formula; space group; system; method; remark; result
α-aluminium oxide; -; Zr(Al)–Ge(Al) center, in its lowest form at each charge; DFT (r2SCAN); not checked against measurements; "acceptor level (-1/0) above E_v 5.86 eV; ∂(ε(0/-1) − E_VBM)/∂P 23 meV/GPa; shift per unit pressure of the (0/-1) trap depth measured from the conduction band edge, E_C − E_T 26 meV/GPa"
amorphous In-Ga-Zn oxide (In:Ga:Zn = 2:1:3); -; "Zn atom (bonded to 4 O; 3.61 Å from the defect) at interstitial H (charge -1; as H on metal; nearest metals Zn at 1.7 Å, Zn at 1.9 Å, Zn at 2.5 Å, Zn at 2.8 Å and Zn at 3.1 Å)"; LAK on r2SCAN geometries; "such values missed their lab check; a learned potential made the glass; usually not the lowest form at this charge; includes a lasting rearrangement of the glass; the sign means little, as η is near 1"; zinc-67 quadrupolar coupling C_Q 23.3 MHz
(101̄0) surface of α-quartz SiO₂ bearing 7.6 vicinal silanols per nm²; -; "band of the rock of CH3 bonded to Si (mixed with the antisymmetric Si-C stretch of CH3 bonded to Si; motion of the slab's own bonds; the 3rd highest in wavenumber of 3 such; 2 modes per cell) at the reacting site after the step O-H* + SiMe3(NMe2) → O-SiMe3* + HNMe2, 1.3 nm² cell"; DFT (PBEsol); "such values missed their lab check in r2SCAN+rVV10; the product may have lower forms; less sure, as it couples to atoms that were held"; intensity-weighted harmonic frequency ΣI_iω_i/ΣI_i 661 cm-1
amorphous gallium-zinc oxide (2:1 Ga:Zn); -; "Ga atom (bonded to 4 O; 3.70 Å from the defect) at an O vacancy (charge +2; the missing O was bonded to 2 Ga and 2 Zn; nearest metals Ga at 2.1 Å, Ga at 2.3 Å, Zn at 2.4 Å, Zn at 2.7 Å and Ga at 3.6 Å)"; LAK on r2SCAN geometries; "such values missed their lab check; a learned potential made the glass"; ⁷¹Ga quadrupole coupling C_Q (eQV_zz/h) -14.6 MHz
the gas-phase dissociation WF6(thf) → WF5(thf) + F; -; thf: tetrahydrofuran; B2GP-PLYP-D3(BJ)//ωB97X-D3(BJ); not checked against measurements; 0 K bond dissociation energy 3.74 eV
single H atom on free-standing single-layer 1H-MoS₂ with a monovacancy in the upper S plane; -; where it lands from below; r2SCAN+rVV10; -; "perpendicular height above the median plane of the sheet -2.81 Å; Bader effective charge of H 0.03 e; m_H within the PAW augmentation sphere 0.00 Bohr magnetons; d_min(guest H–sheet S) 1.36 Å; maximum displacement of the membrane atoms 0.17 Å; net spin moment 1 Bohr magnetons"
amorphous In-Ga-Zn oxide (In:Ga:Zn = 1:2:1); -; "Ga atom (bonded to 4 O; 3.05 Å from the defect) at an O vacancy (charge +2; the missing O was bonded to 1 In and 2 Ga; nearest metals Ga at 2.0 Å, In at 2.4 Å, Ga at 3.0 Å, Ga at 3.1 Å and Ga at 3.2 Å)"; HSE06 on r2SCAN geometries; "such values missed their lab check; a learned potential made the glass"; ⁷¹Ga quadrupole coupling C_Q (eQV_zz/h) 21.2 MHz
reaction HfCp2N* → HfCp2* + N* on Hf/N-terminated HfN(100); -; -; r2SCAN+rVV10//rev-vdW-DF2; "the same calculation in rev-vdW-DF2 missed its lab check; an adsorbate's ring lies on the surface, and has nearly left its metal; the barrier may be far too high, as the path may not begin at the reactant's lowest pose"; E_a from the adsorbed reactant 2.85 eV
rutile TiO2; P42/mnm; Ta on Ti's site, charge 0, spin 1/2, about C2v symmetry, nucleus: O with 3 Ti at 1.86 to 2.03 Å, 2.03 Å from the atom with the most spin, mean of 2 alike, the lower in isotropic coupling's size of 2 such; r2SCAN on HSE06 geometries; "the defect's images may have set the spin's place; the sign means little, as η is near 1"; nuclear quadrupole coupling constant of ¹⁷O 1.11 MHz
bare Ni(111) surface; -; ordered monolayer of the phosphonic acid C18H39O3P (R-PO(OH)2 → RPO3* + H2, R = octadecyl), 3.85 molecules per nm², 1 per cell; r2SCAN+rVV10 on rev-vdW-DF2 geometries; "not checked against measurements; uncertain by about 0.2 μB"; Δμ_spin of the ferromagnetic slab (coated − uncoated) 0.3 μB per molecule
amorphous In-Zn oxide (In:Zn = 1:2); -; "In atom (neighbours O at 2.16, 2.18, 2.26, 2.29 and 2.59 Å; nearest metal Zn at 2.86 Å; 1.78 Å from the defect) with the most spin in its sphere at an O vacancy with one H 2.4 Å away (charge 0; as H on metal; the missing O was bonded to 2 In and 1 Zn; the metals nearest to the vacant site are In at 1.8 Å, Zn at 1.8 Å, In at 2.4 Å, In at 3.1 Å and Zn at 3.7 Å)"; LAK on r2SCAN geometries; "a learned potential made the glass; this form is never the stable one in HSE06"; "s-orbital spin population in the atom's PAW sphere 0.096 electrons; p-projected spin density integrated over the atomic PAW sphere 0.079 electrons; d spin density integrated over the atom's PAW sphere 0.005 electrons"
LiF(100); -; ligand transfer F* + Hacac → acac* + HF, which hands acac to a top Li atom (originally bonded to 5 F), 1.18 nm² cell; RPBE//r2SCAN+rVV10; "r2SCAN+rVV10 missed its lab check on barriers; a higher saddle may lie on the way; a lower path may exist; other bonds change too; the barrier may be largely the molecule's release from another site; the saddle may be that of another motion"; activation energy of the reverse reaction, measured from the adsorbed products 0.27 eV
fluorinated monoclinic HfO2(-111), with 18.3 F per nm²; -; one impact of a neutral 25 eV He atom, incident along the normal, aimed at a point 0.1 Å from the highest Hf atom, on a line that passes 0.54 Å from F 1.8 Å above the top and 0.10 Å from Hf at the top, slab at 0 K, depths below the host's highest atom, negative above it; r2SCAN molecular dynamics; one trajectory, not a mean; "projectile kinetic energy at 0.4 fs 24.99 eV; projectile kinetic energy at 2.2 fs 24.90 eV; projectile kinetic energy at 4.1 fs 23.59 eV; projectile kinetic energy at 6.2 fs 13.71 eV; projectile kinetic energy at 7.2 fs 8.96 eV; projectile kinetic energy at 9.4 fs 15.22 eV"
BF₂(ads) on Ir(100); -; -; rev-vdW-DF2; -; "smallest bond length between B of the adsorbate and Ir of the surface 2.08 Å; intramolecular F–B bond length of the adsorbed species 1.34 Å"
amorphous In-Ga-Zn-O (In:Ga:Zn = 1:3:2); -; "O atom (bonded to 1 Ga and 3 Zn; 3.68 Å from the defect) at interstitial H (charge -1; as a hydroxyl; nearest metals Zn at 2.3 Å, Zn at 2.4 Å, Ga at 2.6 Å, In at 2.6 Å and In at 3.0 Å)"; HSE06 on r2SCAN geometries; "such values missed their lab check; a learned potential made the glass; metals trap two of the electrons, and in HSE06 such forms are almost never as stable as charge +1"; ¹⁷O quadrupole coupling C_Q (eQV_zz/h) -2.98 MHz
zinc blende indium monoarsenide; F4̄3m; Bi(As), neutral, 1e20 defects/cm³; HSE06 (partly with r2SCAN force constants) + T-matrix and Boltzmann transport; the same calculation in r2SCAN missed its lab check; "mean rate of pure mass-difference scattering of phonons by defects at 0.5 THz 0.085 ns⁻¹; mean rate of pure mass-difference scattering of phonons by defects at 1 THz 3.3 ns⁻¹; mean rate of pure mass-difference scattering of phonons by defects at 1.5 THz 33 ns⁻¹; mean rate of pure mass-difference scattering of phonons by defects at 2 THz 10 ns⁻¹"
In/Au(100), single adatom at a close-packed step; -; -; r2SCAN+rVV10; this method missed its lab check on barriers; "upper-terrace diffusion barrier (hopping) 0.443 eV; energy barrier for hops parallel to the step, at its lower edge 0.304 eV; descent saddle-point energy for the hop mechanism, relative to the upper-edge adsorption site 0.533 eV; additional step-edge barrier for hopping down, taken as descent saddle energy minus terrace saddle energy 0.142 eV; interlayer diffusion barrier by the exchange (push-out) mechanism, from the upper step edge 0.452 eV; Schwoebel barrier for exchange at the step edge (descent saddle less terrace saddle) 0.061 eV"
nickel monosilicide; Pnma; defect complex of Al_Si with off-centre C_Ni, MnP type structure, 96-site supercell, 2.02 Å apart, on lattice sites 2.26 Å apart, sharing 1 host neighbour, C beside 3 Si and 1 Ni; DFT (r2SCAN); "not checked against measurements; may include binding to the vacancy beside C; the interaction reaches far, so further shells and periodic images may matter"; E_b (positive if bound) 0.242 eV
isolated Co adatom on Al(111) under 1.5% biaxial tensile strain; -; -; r2SCAN+rVV10; "the adatom is metastable, as it's lower once it enters or rearranges the surface; functionals disagree on its spin"; "nearest-neighbour distance to Al at the preferred adsorption site 2.32 Å; perpendicular height over the clean surface's highest atom, in the most favorable site 1.50 Å; Bader partial charge at the energetically preferred site -1.45 e; adatom spin moment magnitude (Hirshfeld) at the preferred adsorption site 1.83 Bohr magnetons"
tetragonal strontium titanium oxide; I4/mcm; Co(Ti), charge +1, spin 1, about C1 symmetry, nucleus: O with 1 Ti at 1.88 Å, 1 Co at 1.99 Å and 3 Sr at 2.68 to 2.77 Å, 1.99 Å from the atom with the most spin; hybrid DFT (HSE06); "a lower, rearranged state exists; some of the distortion may be the host's own"; "oxygen-17 hyperfine interaction tensor eigenvalue closest to zero -5.46 MHz; ¹⁷O A-tensor eigenvalue of intermediate magnitude -6.80 MHz; ¹⁷O principal hyperfine coupling constant (largest in magnitude) -7.27 MHz; core correction A_1c to the ¹⁷O Fermi-contact hyperfine coupling -1.28 MHz"
titanium disilicide; P6₂22; C40 structure, in shear on (0001) along [01-10], other stresses relaxed; RPBE; the same calculation in r2SCAN missed its lab check; theoretical shear strength at the first true-stress peak 13.1 GPa
amorphous In-Ga-Zn oxide (In:Ga:Zn = 3:1:2); -; "O atom (bonded to 2 In and 1 Zn; to 3 In and 1 Zn without the defect; 2.63 Å from the defect) at an O vacancy with one H 4.0 Å away (charge -1; as H on metal; the missing O was bonded to 2 In and 2 Zn; the metals nearest to the vacant site are In at 1.3 Å, In at 1.7 Å, In at 2.8 Å, Zn at 3.8 Å and Ga at 3.8 Å)"; DFT (r2SCAN); "not checked against measurements; a learned potential made the glass; metals trap two of the electrons, and in HSE06 such forms are almost never as stable as charge +1; without the cell's charged background, about 0.2 eV higher per unit of positive charge; with the core hole its sign may differ"; "O 1s BE shift (initial state only) vs. mean O BE of the defect-free film -0.54 eV; O 1s binding energy shift in the initial-state approximation, relative to the same atom without the defect -0.59 eV"
amorphous In-Ga oxide (In:Ga = 1:2); -; "O atom (bonded to 4 In; 2.63 Å from the defect) at interstitial H (charge -1; as a hydroxyl; nearest metals Ga at 2.5 Å, Ga at 2.6 Å, In at 2.7 Å, In at 3.2 Å and Ga at 3.2 Å)"; HSE06 on r2SCAN geometries; "such values missed their lab check; a learned potential made the glass; metals trap two of the electrons, and in HSE06 such forms are almost never as stable as charge +1"; ¹⁷O quadrupole coupling C_Q (eQV_zz/h) -3.25 MHz
breaking of the Ta-O bond in a cluster model of Ta₂O₅, TaO(OH)₂-OTaO(OH)₂, on reaction with HF in the aqueous phase; -; 3 further explicit waters, etchant at 1 mol/L, a path on which the metal first binds the new group; ωB97M-V/SMD//B3LYP-D4; "this method missed its lab check; the metal has fewer neighbors than in many solids, so may react far more easily than its film; the metal may hold too few waters; ωB97M-V's barriers on metals are below measured ones; forms with a further bridge, which can be much lower, were left out"; "electronic part (gas phase) of the Gibbs activation barrier at 25 °C 44.0 kJ/mol; solvation contribution to the Gibbs free energy of activation (implicit solvent, 25 °C) 33.7 kJ/mol; zero-point vibrational energy (ZPVE) contribution to the Gibbs energy of activation at 25 °C -7.4 kJ/mol; ΔH‡_thermal (25 °C, excl. ZPE) -3.7 kJ/mol; entropic barrier −TΔS‡ at 25 °C 7.0 kJ/mol"
hexagonal boron nitride; -; B(N)–Al(B) center, at the measured lattice, charge +1, spin 1/2, about Cs symmetry, nucleus: N with 3 B at 1.45 Å, 3.15 Å from the atom with the most spin, mean of 2 alike; hybrid DFT (HSE06); -; "isotropic hyperfine parameter A_iso of ¹⁴N 2.79 MHz; axial part b of the ¹⁴N hyperfine interaction (A∥ = a_iso + 2b) 1.17 MHz; ¹⁴N nuclear quadrupole coupling constant 0.05 MHz; site spin magnetisation (Voronoi-cell integration) 0.021 electrons; s-orbital spin population in the atom's PAW sphere 0.001 electrons; p-projected spin magnetization within the atom's PAW sphere 0.013 electrons"
reaction ScCp2Cl* → ScCpCl* + (Cp)* on Sc/Si-terminated ScSi(010) (axes c < a < b); -; -; rev-vdW-DF2; this method puts whole depositions too far uphill; ΔE_rxn (species adsorbed separately) -0.01 eV
TiN(100) (clean surface); -; "N atom (bonded to 2 C and Sn; N-C 1.44 to 1.45 Å, N-Sn 2.03 Å; one of 2 alike) of intact adsorbed Sn(NMe2)4, coverage 0.86 per nm²"; RPBE ΔSCF on r2SCAN+rVV10 geometries; "its lab check passed, but had no case like this; at best metastable, as a reacted form is lower; the hole is probably overscreened in this small cell"; "N 1s core-level binding energy (CLBE, Fermi-level reference, aligned to one measured peak) 399.11 eV; N 1s relative binding energy (substrate line set to zero) 1.89 eV"
reaction Pt(CH3)3(Cp)* → Pt(cyclo[CCHCHCHCH])(CH3)3* + H* on Si-terminated PtSi(011) (axes b < a < c) precovered with 2.5 H per nm²; -; 1.58 nm² cell; harmonic transition-state theory on rev-vdW-DF2; "this method missed its lab check on clean surfaces' barriers; may be too fast, as any rise to the separated fragments isn't counted"; "log10 of the rate constant of the forward reaction in s⁻¹ at 200 °C 7.4; log10 of the rate constant of the forward reaction in s⁻¹ at 300 °C 8.2; log10 of the rate constant of the forward reaction in s⁻¹ at 400 °C 8.8"
ferroelectric lithium metatantalate; -; Pb(Li), with the pure elements as reservoirs; r2SCAN with HSE06 band edges; not checked against measurements; "defect formation energy with E_F halfway between the VBM and CBM 3.53 eV; lowest-formation-energy charge state at midgap 1 e"
w-aluminium nitride; -; vanadium-for-Al substitution, charge -1, spin 3/2, about C1 symmetry, nucleus: Al with 4 N at 1.85 to 1.91 Å, 3.03 Å from the atom with the most spin, mean of 2 alike; hybrid DFT (HSE06); -; "²⁷Al C_Q -2.03 MHz; electric field gradient asymmetry parameter 0.66; site spin magnetisation (Voronoi-cell integration) 0.005 electrons; s-orbital spin population in the atom's PAW sphere 0.002 electrons; p-projected spin magnetization within the atom's PAW sphere 0.001 electrons; d-projected spin magnetization within the atom's PAW sphere 0.001 electrons"
aq. reaction producing Ge(ONH₂)(SiH₃)₃ + SiH₄ from NH₂OH + Ge(SiH₃)₄; -; undissociated molecules at 1 mol/L in pure water, no explicit solvent; PBE0-D3(BJ)/SMD//B3LYP-D4; checked against only a few measurements; Gibbs free energy of reaction at 25 °C 37.7 kJ/mol
P on Si's site near the interface of SiO2 on Si0.75Ge0.25(001) strained to Si; -; 1.1 Å into the amorphous SiO2 from interface 1, at a site bonded to 4 O; hybrid DFT (HSE06); "one site in one model; this method missed its lab check"; U_eff = E(q+1) + E(q−1) − 2E(q) at q = 0 -1.65 eV